First-principles data

formula & space group & experiment & method & result \\
\hline
SnSr$_{2}$O$_{4}$ & Cmce & - & r2SCAN & density 5.71 g/cm³; energy above competing phases -10 meV/atom; cohesive energy 5.24 eV/atom \\
Au$_{3}$Sr$_{2}$As & Imm2 & - & r2SCAN+rVV10 & density 9.46 g/cm³; energy above competing phases 37 meV/atom; cohesive energy 3.93 eV/atom; states at Fermi level 0.20 per eV per atom \\
Ir$_{2}$Ba$_{3}$O$_{9}$ & R$\bar{3}$c & - & r2SCAN & density 7.65 g/cm³; energy above competing phases -27 meV/atom; cohesive energy 5.19 eV/atom \\
tetragonal ZrOS & P4/nmm & ZrOS (cubic, P213): density = 4.87 g/cm³ & r2SCAN+rVV10 & density 5.64 g/cm³; energy above competing phases 8 meV/atom; cohesive energy 6.81 eV/atom \\
GaGe$_{2}$As & I$\bar{4}$2d & - & r2SCAN+rVV10 & density 5.25 g/cm³; energy above competing phases 174 meV/atom; cohesive energy 3.60 eV/atom \\
SrBa$_{5}$O$_{6}$ & C2/m & - & r2SCAN & density 5.85 g/cm³; energy above competing phases 13 meV/atom; cohesive energy 5.20 eV/atom \\
Th2C3 & I-43d & - & r2SCAN & density 10.56 g/cm³; energy above competing phases 22 meV/atom; cohesive energy 7.32 eV/atom; states at Fermi level 0.37 per eV per atom \\
Ta$_{3}$Se & P4/nmm & - & r2SCAN+rVV10 & density 13.78 g/cm³; energy above competing phases -6 meV/atom; cohesive energy 7.27 eV/atom; states at Fermi level 0.60 per eV per atom \\
InZnSc & P$\bar{6}$2m & - & r2SCAN & density 6.33 g/cm³; energy above competing phases 68 meV/atom; cohesive energy 3.04 eV/atom; states at Fermi level 0.70 per eV per atom \\
Ni$_{5}$B$_{2}$ & C2/c & - & r2SCAN & density 8.26 g/cm³; energy above competing phases 0 meV/atom; cohesive energy 5.35 eV/atom; states at Fermi level 0.46 per eV per atom \\
V-phase AlSc$_{2}$Si$_{2}$ & - & - & r2SCAN+rVV10 & density 3.33 g/cm³; energy above competing phases -26 meV/atom; cohesive energy 5.12 eV/atom; states at Fermi level 0.31 per eV per atom \\
In$_{2}$C$_{3}$N$_{6}$ & R$\bar{3}$c & - & r2SCAN & density 3.75 g/cm³; energy above competing phases -2 meV/atom; cohesive energy 5.17 eV/atom \\
monoclinic WZnO$_{4}$ & - & density = 7.872 g/cm³ (sanmartinite, X-ray density) & r2SCAN & density 7.90 g/cm³; energy above competing phases -55 meV/atom; cohesive energy 5.59 eV/atom \\
CaMg$_{2}$As$_{2}$O$_{8}$ & R$\bar{3}$ & - & r2SCAN & density 4.06 g/cm³; cohesive energy 4.87 eV/atom \\
Pd$_{20}$Y$_{3}$P$_{6}$ & Fm$\bar{3}$m & - & r2SCAN & density 9.47 g/cm³; energy above competing phases -7 meV/atom; cohesive energy 4.72 eV/atom; states at Fermi level 0.43 per eV per atom \\
Hg$_{2}$TeSe & P$\bar{4}$m2 & - & r2SCAN+rVV10 & density 7.93 g/cm³; energy above competing phases 24 meV/atom; cohesive energy 1.86 eV/atom; states at Fermi level 0.01 per eV per atom \\